DFT results

Task: estimate the HSE06@PBE result for MgSnZn$_{2}$O$_{4}$ (C2/m, no. 12) (at 12 GPa).
Answer: calculated minimum direct band gap 1.494 eV

Q: What does r2SCAN meta-GGA give for In$_{2}$B$_{2}$AsSb$_{3}$ (Pmm2, no. 25)?
A: The heat of formation is 0.28 eV atom⁻¹.

Q: What does GGA-PBE give for CoCu (P6$_{3}$/mmc, no. 194) (+0.8% uniaxial strain along [1-100])?
A: The total magnetic moment per atom is 0.77 μB per atom.

Q: What does GGA-PBE give for ordered Ge$_{0.75}$Si$_{0.25}$ (P3m1, no. 156) (+1.8% shear strain between [1-100] and [0001])?
A: The strain energy E$_{s}$ is 0.908 meV atom⁻¹ and the shear stress component is 0.708 GPa.

Q: What does vdW-DF-cx give for GeSe (Ibam, no. 72)?
A: The energy relative to the rock-salt phase is 118.2 meV atom⁻¹.

Measurements on GaAs (F-43m) find a band gap of 1.35 eV (cubic).
Task: estimate the GW (G₀W₀@LDA) result for zincblende GaAs (F-43m, no. 216).
Answer: calculated minimum direct band gap 0.979 eV

Q: What does PBE+D3 give for CsBaSb4 (Pm) (+0.5% biaxial strain in the (100) plane)?
A: The average DOS within approximately ±0.2 eV of the Fermi level is 0.305 states/eV per atom.

Task: estimate the PET-OMAD-S (machine-learned potential) result for HgZnSnSe$_{2}$S$_{2}$ (C2, no. 5).
Answer: heat of formation -0.40 eV atom⁻¹

Task: estimate the MACE-MPA-0 (machine-learned potential) result for ordered Cd$_{0.25}$Zn$_{0.75}$O (P-43m, no. 215) (remark: without LO-TO splitting).
Answer: top zone-centre optical mode 489 cm^-1

Q: What does GGA-PBE give for ordered CaZr$_{0.5}$Ti$_{0.5}$O$_{3}$ (Pmm2, no. 25) (on the lattice of Pb2ZrTiO6)?
A: The ε$_{∞}$ (isotropic average) is 4.412 and the isotropically averaged refractive index n(λ → ∞) is 2.100.

Q: What does GGA-PBEsol give for AgCuIn (Cm, no. 8) (+3% biaxial strain in the (001) plane, other dimensions held)?
A: The average nearest-neighbour interatomic distance is 2.720 Å, the distance from copper to the closest atom in its first coordination shell is 2.633 Å and the maximum first-shell bond length around copper is 3.578 Å.

Q: What does rev-vdW-DF2 give for ordered GeTe$_{0.5}$Se$_{0.5}$ (Pmc2$_{1}$, no. 26) (-2.4% uniaxial strain along [100])?
A: The volume is 26.0 Å3/atom.

Q: What does PBE0 give for orthorhombic ZnSiN2 (Pna21)?
A: The calculated E$_{g}$ is 5.68 eV.

Q: What does PBEsol+SOC give for CoNiSnSi (P4mm, no. 99) (-0.5% biaxial strain in the (001) plane)?
A: The Fermi-surface average of v$_{F}$ is 3.498 10⁵ m/s.

In experiments on unstrained InS (orthorhombic, Pnnm), the band gap is 1.9 eV.
Task: estimate the r2SCAN+rVV10 result for InS (C2/m, no. 12) (-0.5% biaxial strain in the (001) plane).
Answer: calculated E$_{g}$ 1.51 eV

Q: What does DFT-LDA give for GeBi$_{3}$SbSe$_{7}$ (P3m1, no. 156)?
A: The volume is 25.8 Å3/atom.